Computed values

Compound & Method & Remark & Result \\
\hline
isolated Ir(ads) on biaxially strained Cu(110) (ε = −3%, compressive) & transition-state theory on RPBE with r²SCAN+rVV10's prefactor & not checked against measurements; the adatom is metastable, as it's lower once it enters or rearranges the surface; the adatom is partly embedded, or the surface buckles under it; the prefactor is assumed, and may be tenfold off; only a scale, as the barrier is under 3 kT & per-path rate constant for adatom exchange with a surface atom at 100 °C 3.8e+11 s⁻¹; per-path rate constant for adatom exchange with a surface atom at 250 °C 8e+11 s⁻¹; per-path rate constant for adatom exchange with a surface atom at 400 °C 1.2e+12 s⁻¹ \\
individual W adatom on Pt(111) at +1.5% (tensile) in-plane biaxial strain & transition-state theory on RPBE with PBEsol's prefactor & not checked against measurements; the prefactor is assumed, and may be tenfold off & per-path rate constant for adatom exchange with a surface atom at 25 °C 11000 s⁻¹; per-path rate constant for adatom exchange with a surface atom at 100 °C 590000 s⁻¹; per-path rate constant for adatom exchange with a surface atom at 250 °C 5.4e+07 s⁻¹; per-path rate constant for adatom exchange with a surface atom at 400 °C 6.6e+08 s⁻¹ \\